First-principles data

hydroxylated α-Al2O3(1-102), with 4.1 terminal OH and 4.1 bridging OH per nm², Cl atom (in ClH2Si; bonded to Si) of reacted SiH2Cl2 (split into ClH2Si (on O) and Cl (on Al)), coverage 0.82 per nm² / HSE06 ΔSCF on r²SCAN+rVV10 geometries (remark: its lab check passed, but had no case like this; other products may be lower) / Cl 2p3/2 BE (vs. E_vac of the adsorbate-free surface, one-point calibration to experiment) 205.96 eV
W diffusion within the Σ5 symmetric tilt grain boundary with (210) boundary plane and [001] tilt axis in fcc Rh / r²SCAN (remark: this method missed its lab check) / solute segregation energy from the preferred site in bulk rhodium (negative for binding) -0.06 eV
the reaction Al(CH3)2(Cp)* → Al(CH3)2* + (Cp)* on Al-terminated Ni2Al3(10-11) / r²SCAN+rVV10//rev-vdW-DF2 (remark: the same calculation in rev-vdW-DF2 missed its lab check; an adsorbate's ring lies on the surface, and has nearly left its metal) / E_TS − E_IS, with the adsorbed reactant as initial state 0.11 eV
β-Si3N4(0001) with 6.0 NH2 and 6.0 NH per nm², etch step (*N)2Si(OH)2 + H3PO4(g) → (*N)Si(OH)2(OPO(OH)2)···*NH (H3PO4 adding across the Si-N back bond; once the site has reacted with 1 H2O; the site also has a dative bond to *NH2), 1.50 nm² cell / r²SCAN+rVV10 / zero-point energy contribution to the activation energy from the adsorbed state -0.12 eV / zero-point energy correction to the transition-state energy, relative to the separated reactants -0.07 eV / zero-point energy correction to the reaction energy, from separated reactants to product 0.07 eV
Ge (Fd-3m), interstitial titanium atom at a 30° Shockley partial dislocation, Burgers vector 1/6⟨112⟩, line along ⟨110⟩, glide plane (111), core structure: glide set, with its core atoms paired along the line, one defect per 16.1 Å of line / r²SCAN / d_NN(Ti), bulk, q = +1 2.57 angstrom / Löwdin atomic charge on Ti in the bulk (q = +1) 0.62 e / m_Hirshfeld(Ti) in the bulk, q = +1 1.62 Bohr magnetons
reaction of GeCl4 with (CH3)3CNH2 to form GeCl3NHC(CH3)3 and HCl in the gas phase / r²SCAN-D4//ωB97X-D3(BJ) / reaction enthalpy ΔH_r (298 K) 32.5 kJ mol⁻¹
F on O's site in amorphous In-Ga-Zn oxide (In:Ga:Zn = 2:1:1), at an O site originally bonded to In at 2.02 Å, In at 2.06 Å, In at 2.12 Å / HSE (remark: a learned potential made the glass; not checked against measurements; one site in one model) / Fermi level, counted upwards from the conduction band minimum, at which the ion takes two electrons and parts into a neutral O vacancy and a distant ion (charge +1) 0.56 eV
Cl-terminated Si(111) (one Cl per top-layer Si atom), surface Cl atom (bonded to Ru of the adsorbate; 2.3 Å above the adsorbate-free surface's top heavy atom) beside reacted RuO4 (split into ClO2Ru (with Cl from the slab, on Si) and 2 × O (on Si)), at a coverage of 0.87/nm² / PBEsol ΔSCF on r²SCAN+rVV10 geometries (remark: its lab check passed, but had no case like this; other products may be lower; less sure, as electrons probably drifted into a level that the hole pulls down) / Cl 2p3/2 BE (vs. E_vac of the adsorbate-free surface, one-point calibration to experiment) 203.89 eV
uncovered (110) face of tantalum, surface Ta atom (bonded to 10 Ta, and to O of the adsorbate; 0.1 Å above the adsorbate-free surface's top heavy atom; one of 2 alike) beside reacted OH (split into O (on Ta) and H (on Ta)), at a coverage of 0.81/nm² / r²SCAN ΔSCF on r²SCAN+rVV10 geometries (remark: other products may be lower) / Ta 4f7/2 core-level binding energy relative to E_F (calibrated against one experimental peak) 22.29 eV / Ta 4f7/2 chemical shift referenced to the substrate's own Ta 4f7/2 line 0.73 eV / initial-state contribution to the substrate-referenced tantalum 4f7/2 binding-energy shift 0.83 eV / ΔBE_final(Ta 4f7/2) vs. substrate peak -0.10 eV
α-cristobalite SiO2(101) slab bearing 4.9 single silanols (≡Si-OH) per square nanometer of surface, gain peak (mostly the antisymmetric Si-O stretch of O bonded to two Si) in the infrared difference spectrum (after less before, reacting groups only, field normal to the surface, 20 cm-1 line width) of the step O-SiMe3* + Si2Cl6 → O-Si(SiCl3)Cl2* + SiMe3Cl (earlier: SiMe3(NMe2) binds at O-H and loses NMe2 as HNMe2; SiCl3 = trichlorosilyl), 1.6 nm² surface cell / r²SCAN+rVV10 (remark: such values missed their lab check in r2SCAN+rVV10; the product may have lower forms) / wave number (harmonic) 1119 1/cm
clean β-Ga2O3(010) surface, surface O atom (bonded to Ga, and to Cl of the adsorbate; 0.3 Å above the adsorbate-free surface's top heavy atom) beside reacted Cl2 (split into Cl (on O) and Cl (on Ga)), at a coverage of 0.73/nm² / r²SCAN+rVV10 (remark: the surface is metastable, as it has a lower form; other products may be lower) / d_O-Ga 1.93 angstrom / O(surface)-Cl(adsorbate) bond distance 1.69 angstrom
SiH2I2* dissociation to SiHI2* and H* on the Co/Si-terminated CoSi(100) surface at a preadsorbed I coverage of 5.1 nm⁻², supercell area of 1.17 nm² / optB88-vdW//rev-vdW-DF2 (remark: not checked against measurements; it may split as it lands; the layer rearranges into a higher form than its reference, and a lower one may exist; the search may have missed a lower arrangement of the layer) / reaction energy at infinite separation of the adsorbed species 0.37 eV
amorphous In-Ga-Zn oxide (In:Ga:Zn = 3:1:1), O atom (bonded to 4 In; 3.53 Å from the defect) at interstitial H (charge +1; as a hydroxyl; nearest metals In at 2.5 Å, Ga at 2.6 Å, In at 2.7 Å, In at 2.7 Å and In at 2.7 Å) / r²SCAN (remark: not checked against measurements; a learned potential made the glass; without the cell's charged background, about 0.2 eV higher per unit of positive charge; with the core hole its sign may differ) / initial-state chemical shift of the O 1s binding energy from its mean in the defect-free film 1.02 eV / initial-state ΔBE(O 1s) vs. the same atom without the defect 0.14 eV
amorphous multicomponent oxide with In, Ga and Zn cations in a mole ratio of 10:1:1, O atom (bonded to 3 In at 2.09 to 2.21 Å) (the higher in coupling of 2 such), quenched structure 5, no defects / r²SCAN (remark: such values missed their lab check; a learned potential made the glass) / electric quadrupole coupling constant C_Q of the O-17 nucleus 4.73 MHz / EFG asymmetry parameter η 0.84
attack of F⁻(aq) that cleaves the Ti–O linkage in TiF3–OSi(OH)3 (a molecular model of titanium silicate), pathway with the entering group first bound to the metal, at 1 M etchant with 3 more explicit waters / PBE0-D3(BJ)/SMD//B3LYP-D4 (remark: this method missed its lab check; the metal has fewer neighbors than in many solids, so may react far more easily than its film; the metal may hold too few waters; ωB97M-V's barriers on metals are below measured ones; forms with a further bridge, which can be much lower, were left out) / overall free-energy barrier ΔG‡ (25 °C, largest climb from the reactants or any earlier minimum) 38.1 kJ mol⁻¹ / log10 of the per-bond transition state theory rate in s⁻¹ at 25 °C in 1 M etchant 6.1
anatase TiO2 (I41/amd), nickel replacing titanium, spin state with total moment 2 μB for defect charge +2 and 1 μB for defect charge +1 / r²SCAN (remark: the same atoms are lower as another defect; one charge would lose its carrier to a band) / generalised configuration coordinate offset ΔQ between the +2 and +1 charge states 2.11 amu^½ Å / largest single-atom relaxation between charge states +2 and +1 0.21 angstrom
O vacancy near the interface of SiO2 on relaxed Si0.25Ge0.75(001), 1.4 Å into the amorphous SiO2 from interface 1, total charge 0, reaction: Si-Si + H2 → Si-H + H-Si / RPBE (remark: one path at one site in one model; the reactants have a lower arrangement; the products have a lower arrangement; not checked against measurements) / energy change of the reaction (products minus reactants) 0.80 eV
amorphous In-Ga-O with In:Ga = 1:5, Ga atom (bonded to 5 O at 1.88 to 1.95 Å), quenched structure 4, no defects / r²SCAN (remark: such values missed their lab check; a learned potential made the glass) / gallium-71 quadrupolar coupling C_Q -7.9 MHz / EFG asymmetry parameter η 0.83
cubic diamond (C), substitutional chromium, charge 0, spin 1, about Td symmetry, nucleus: C with 4 C at 1.54 Å, 3.56 Å from the atom with the most spin, mean of 6 alike / HSE / ¹³C hyperfine tensor eigenvalue with the smallest absolute value -0.30 MHz / intermediate-magnitude principal value of the ¹³C hyperfine tensor -0.33 MHz / ¹³C hyperfine principal value A_zz (largest in magnitude) 1.14 MHz / core-polarization contribution to the ¹³C isotropic hyperfine coupling constant -0.02 MHz
InGaZnO4 (P2/m), Sn on In's site next to W on In's site, with its cations ordered, on the In site with 6 O neighbours at a mean 2.19 Å and the In site with 6 O neighbours at a mean 2.19 Å, net spin 1 μB at charge +3 and 2 μB at charge +2, in a metastable form at charge +2 / DD-r²SCAN (remark: the pair isn't bound at some charges; such values missed their lab check) / Franck–Condon energy E_FC in final charge state +3, from the ground-state geometry of initial charge state +2 1.10 eV / Huang-Rhys parameter for charge state +3, from the relaxed geometry of charge state +2 23 / effective phonon energy ħΩ in charge state +3, along the +3/+2 configuration coordinate 43 meV / Franck–Condon energy E_FC in final charge state +2, from the ground-state geometry of initial charge state +3 1.09 eV / Huang-Rhys parameter for charge state +2, from the relaxed geometry of charge state +3 24 / effective phonon energy ħΩ in charge state +2, along the +3/+2 configuration coordinate 41 meV
gas-phase protolysis Pt(MeCp)(CH3)2(OH) + H2O → Pt(MeCp)(CH3)(OH)2 + CH4 / ωB97M-V//ωB97X-D3(BJ) / Eckart transmission coefficient for the highest-energy transition state at 100 °C 5.2 / Eckart transmission coefficient for the highest-energy transition state at 200 °C 2.5 / Eckart transmission coefficient for the highest-energy transition state at 300 °C 1.8 / Eckart transmission coefficient for the highest-energy transition state at 400 °C 1.5
gaseous PtBr2(CO)2, name: dibromodicarbonylplatinum / binary-encounter-Bethe (BEB) theory on G0W0 levels//ωB97X-D3(BJ) (remark: not checked against measurements) / total electron-impact ionization cross section Q_ion(70 eV) 20.3 Å² / total electron-impact ionization cross section Q_ion(100 eV) 19.7 Å² / total electron-impact ionization cross section Q_ion(200 eV) 15.7 Å² / total electron-impact ionization cross section Q_ion(500 eV) 9.30 Å² / total electron-impact ionization cross section Q_ion(1000 eV) 5.66 Å²
gas-phase silylation Sc(acac)3 + SiH4 → Sc(SiH3)(acac)2 + Hacac, Hacac: acetylacetone (enol), acac: acetylacetonate / r²SCAN-D4//ωB97X-D3(BJ) (remark: not checked against measurements; the saddle lies below the separated products) / enthalpic barrier at 298 K from infinitely separated reactants along the singlet reaction path 201.1 kJ mol⁻¹
unfunctionalized RuAl(110), ordered monolayer of the sulfonic acid C4H10O3S (R-SO3H → RSO3* + ½ H2, R = butyl), 3.99 molecules/nm², 1 per cell / BEEF-vdW on rev-vdW-DF2 geometries (remark: this kind of calculation missed its lab check; r2SCAN+rVV10's magnetism here may be an artefact; such changes were mostly too negative) / work function change upon coating -0.48 eV
aqueous reaction of water with the SiGe model cluster Ge(SiH3)(OH)2-SiH3 that breaks the Ge–Si bond, cluster-continuum, 1 added explicit waters, pure H2O, direct pathway without adduct intermediate / ωB97M-V/SMD//B3LYP-D4 (remark: this method missed its lab check; ωB97M-V's barriers for Ge and SiGe are far above those from measured etch rates) / overall free-energy barrier ΔG‡ (25 °C, largest climb from the reactants or any earlier minimum) 166.2 kJ mol⁻¹ / log10 of the pseudo-first-order Eyring rate constant per bond in s⁻¹ at 25 °C in pure water -16.3
HfO2(001) (monoclinic, fluorinated, bridging F: 7.6 nm⁻²), surface Hf atom (bonded to 4 O and 2 F, and to Br of the adsorbate; 1.1 Å below the adsorbate-free surface's top heavy atom) beside intact adsorbed HBr, at a coverage of 0.95/nm² / PBEsol ΔSCF on r²SCAN+rVV10 geometries (remark: its lab check passed, but had no case like this; one of several forms of this termination; the surface is metastable, as it has a lower form; at best metastable, as a reacted form is lower; less sure for a transition metal in a compound) / Hf 4f7/2 chemical shift referenced to the substrate's own Hf 4f7/2 line 0.19 eV
gas-phase ligand exchange MoOCl4 + Al(N(CH3)2)3 → MoO(N(CH3)2)Cl3 + Al(N(CH3)2)2Cl / transition-state theory with Eckart tunneling on ωB97M-V//ωB97X-D3(BJ) (ωB97X-V for some structures) (remark: not checked against measurements; in ωB97M-V at 300 °C it's limited by collisions, so only an upper bound; overstated, as the saddle lies below the reactants) / log10(k_∞/k_coll) at 100 °C 0.0 / log10(k_∞/k_coll) at 200 °C 0.0 / log10(k_∞/k_coll) at 300 °C -0.1 / log10(k_∞/k_coll) at 400 °C -0.6
polar o-Hf0.5Zr0.5O2 with 3.12% of the cations replaced by Sr and 1.56% of the O sites left vacant as compensation, (111) film, +2% biaxial strain, Zr16Hf15SrO63 SQS cell, homogeneous polarization switching via Pbcm with O crossing the cation planes / r²SCAN+rVV10 (remark: this method missed its lab check; real films switch at far lower fields) / intrinsic E_c from the steepest slope of the path (forward) 18.1 MV/cm / intrinsic coercive field from the maximum slope of the switching path, backward 16.2 MV/cm
chlorine on an outer S site in a free-standing TiS3 monolayer / HSE (remark: a lower bound, as the guest's own compounds aren't counted; not checked against measurements) / neutral defect formation energy (Ti-rich, Cl from Cl2 gas) -1.08 eV / neutral defect formation energy (S-rich, Cl from Cl2 gas) 0.41 eV
Ti (P63/mmc), free-standing 0.51 nm thick (10-10) film, 4 atomic layers, both faces Ti-terminated and cut 0.85 Å above the next layer, 300 K, current along [0001] / RPBE on rescaled r²SCAN geometries (remark: not checked against measurements; a lower magnetic state may have been missed; functionals differ widely on its moments) / ballistic Landauer conductance per width 6.06 G₀/nm / ballistic conductance normalised to cross-sectional area 0.913 ×10¹⁵ S/m² / area-normalized ballistic conductance relative to bulk 1.32 / electrical conductivity normalized to the bulk value for the same constant relaxation time 0.985 / relative contribution of the majority spin channel to the total ballistic conductance 47 %
peracetic acid oxidation of the Ge–Ge bond of the Ge model cluster Ge(OH)2F–GeH3 in water, explicit solvation by 3 extra waters, 1 molar etchant, oxidation in more than one elementary step / PBE0-D3(BJ)/SMD//B3LYP-D4 (remark: this method missed its lab check) / Gibbs free energy of the product complex relative to the separated reactants at 25 °C -338.4 kJ mol⁻¹
the reaction Al(C2H5)3* → Al(C2H5)2* + C2H5* on Al-terminated D023-ZrAl3(110) / harmonic transition-state theory on rev-vdW-DF2 (remark: this method missed its lab check on barriers; it probably has a faster way to split; the saddle is mainly another motion than the bond's breaking; a reactant or product has no intact minimum; further bonds break past the saddle) / log10 of the forward rate coefficient in s⁻¹ at 200 °C 12.2 / log10 of the forward rate coefficient in s⁻¹ at 300 °C 12.3 / log10 of the forward rate coefficient in s⁻¹ at 400 °C 12.4 / base-10 logarithm of the reactive sticking coefficient at 300 °C 0.0